{"formula": "BN", "sg": "Cmc21", "case": "neutral H interstitial, under +1.6% of biaxial strain in the (11-20) plane, 32-atom cell", "xc": "HSE06@PBE", "calculated widest gap in the density of states around E_F [eV]": 2.961, "calculated occupied-unoccupied gap [eV]": 2.425, "total spin magnetic moment of the cell [μB]": 1, "largest local magnetic moment (spin contribution) [μB]": 0.153, "observed": "undoped BN (phase not stated): band gap 6.4 eV (300 K, indirect)"}
{"formula": "FeNiB2", "sg": "Pmn21", "case": "(100) surface, 9.2 Å film", "xc": "DFT (PBEsol)", "remark": "doubtful: it includes the strain energy of another functional's geometry", "surface energy σ [J/m2]": 3.39}
{"formula": "YLuB4C4", "sg": "P4/m", "xc": "DFT (PBEsol)", "average DOS within approximately ±0.4 eV of the Fermi level [states/eV per atom]": 0.160}
{"formula": "rhombohedral MgCd3SSe3", "sg": "R3m, No. 160", "case": "(11-20) face, 8.5 Å film", "xc": "DFT (PBEsol)", "electron affinity (EA) [eV]": 4.22}
{"formula": "wurtzite cadmium monosulfide", "sg": "P6_3mc, No. 186", "case": "(10-10) face, 7.3 Å film", "xc": "vdW-DF2", "electron affinity (EA) [eV]": 4.54, "observed": "CdS (P63mc): electron affinity 4.5 eV (approximate value)"}
{"formula": "lacunar spinel GaTa4Se8", "xc": "DFT-LDA", "remark": "doubtful", "average DOS within approximately ±0.4 eV of the Fermi level [states/eV per atom]": 0.412}
{"formula": "TiGeSi2N4O2", "sg": "P1", "xc": "DFT (PBE)", "ε_∞ (isotropic average)": 4.280, "static refractive index n(0) averaged over directions": 2.069}
{"formula": "C54 titanium digermanide", "sg": "Fddd, No. 70", "case": "(001) face, 10.9 Å film", "xc": "optB88-vdW", "work function [eV]": 4.12}